Q: What does scalar-relativistic r²SCAN give for an isolated neutral O–Cl atom pair (lowest state found, φ defined by V(r) = (Z_1Z_2e²/4πε_0r)φ(r)) (remark: not checked against measurements)?
A: The ratio of the interatomic potential to the unscreened nuclear Coulomb repulsion at 0.1 Å is 0.518, the ratio of the interatomic potential to the unscreened nuclear Coulomb repulsion at 0.125 Å is 0.455, the ratio of the interatomic potential to the unscreened nuclear Coulomb repulsion at 0.15 Å is 0.403, the ratio of the interatomic potential to the unscreened nuclear Coulomb repulsion at 0.2 Å is 0.321, the ratio of the interatomic potential to the unscreened nuclear Coulomb repulsion at 0.25 Å is 0.254 and the ratio of the interatomic potential to the unscreened nuclear Coulomb repulsion at 0.3 Å is 0.202.